elementary step SiI$_3$CH$_3$(ad) → CH$_3$(ad) + SiI$_3$(ad) on HfSi(210) terminated by Si atoms (axis order b < c < a); optB88-vdW//rev-vdW-DF2 (remark: the same calculation in rev-vdW-DF2 missed its lab check; it probably has a faster way to split; only an estimate, as no saddle converged); energy of the transition state relative to the gas-phase reactant -1.73 eV
gaseous Ru(CO)2(tBu-dad)⁺, doublet, cation of: dicarbonyl(1,4-di-tert-butyl-1,4-diazabutadiene)ruthenium; ωB97X-D3(BJ); Ru-C distance (center to ligand) 1.896 Å; Ru-N distance (center to ligand) 2.169 Å; C-Ru-C angle 85 degrees; smallest C-Ru-N angle 99 degrees; largest C-Ru-N angle 176 degrees; N-Ru-N angle 77 degrees
monoclinic HfO$_2$(-111) after fluorination to a coverage of 18.3 F/nm², one impact of a neutral 50 eV Ar atom, incident along the normal, aimed at a point 0.1 Å from the highest atom, which is F, on a line that passes 0.08 Å from F 1.8 Å above the top and 0.69 Å from Hf at the top, slab at 0 K, at the moment of the greatest force on the projectile; r2SCAN (remark: not checked against measurements; one trajectory, not a mean); potential energy (relative to the slab at rest and the projectile far away) 22.82 eV
gas-phase dissociative ionization e⁻ + Fe(cod) → Fe + cod⁺ + 2 e⁻, cod: 1,5-cyclooctadiene; r2SCAN-D4//ωB97X-D3(BJ) (remark: not checked against measurements); thermochemical threshold energy at 0 K 10.15 eV
GaN(10-10):NH$_2$,H (one NH$_2$ per top Ga, one H per top N) with 1.0 NH$_2$ nm⁻² → F, reaction NH2(surface) + HF(g) → F(surface) + NH3(g), 0.99 nm² cell; HSE06//r2SCAN+rVV10 (remark: not checked against measurements); mean reaction energy (from zero up to this coverage) -1.00 eV
N_O with added H near the a-Al$_2$O$_3$/a-InGaZnO$_4$ interface, 2.7 Å into the amorphous Al2O3 from interface 1; r2SCAN (remark: one site in one model; includes a wider rearrangement of the stack; an unsure charge correction; its depth differs with its charge; the passivant doesn't stay bonded at the defect; not checked against measurements); binding energy (positive if bound) relative to a free H atom (charge +4 before and after) 3.08 eV; binding energy (positive if bound) relative to a free H atom (Fermi level at mid-gap of amorphous InGaZnO4) 3.93 eV
the gas-phase abstraction Ti(N(CH3)2)2Cl2 + CH3 → Ti(N(CH3)2)2Cl + CH3Cl; r2SCAN-D4//ωB97X-D3(BJ) (remark: the same calculation in ωB97M-V missed its lab check on activation energies; the saddle lies below the separated products); activation enthalpy at 298 K (from separated reactants, doublet path) 66.1 kJ/mol
amorphous In-Ga-Zn-O (In:Ga:Zn = 3:1:1), hydroxyl's O at interstitial H (charge +1); r2SCAN ΔSCF (remark: a learned potential made the glass; some sites aren't minima in HSE06; some sites include a lasting rearrangement of the glass); scatter (1σ) of the core-level O 1s binding-energy shift (over 32 sites) 0.36 eV